r2SCAN+U gives Ti2O3 in Immm, No. 71 a gain of a spin spiral over the lowest collinear order of 0.0 meV per magnetic atom, a twist of the spin spiral of 0 ° per nm and an angle from collinear of the spiral's nearest spins that turn of 0.00 °.
r2SCAN gives OsAlO4 in P-1, No. 2 a volume of 10 Å³/atom.
r2SCAN predicts that Ti15Mn8Co8Ga in I4mm (remark: the magnetic order is undecided) has a largest atomic moment of 1.02 μB, a magnetisation of 0.01 T, a size of the spin polarisation at Fermi level of 63 % and a lead of parallel spins over the best other order of -8 meV per magnetic atom.
HSE06 predicts that PbSr2 in Pnma, No. 62 has a computed band gap of 0.3 eV.
r2SCAN predicts that Al4RhFe3 in I4/mmm, No. 139 has a bulk modulus of 137 GPa.
r2SCAN gives In3B4 in C2/m a density of 5.61 g/cm³, a cohesive energy of 4.53 eV/atom and a states at Fermi level of 0.13 per eV per atom.
r2SCAN+rVV10 predicts that Co6MnSc4Si in P-3m1, No. 164 has a density of 6.08 g/cm³, an energy above competing phases of 33 meV/atom, a cohesive energy of 4.97 eV/atom and a states at Fermi level of 0.79 per eV per atom.
r2SCAN+U gives MoSbO4 in I41md a bulk modulus of 203 GPa.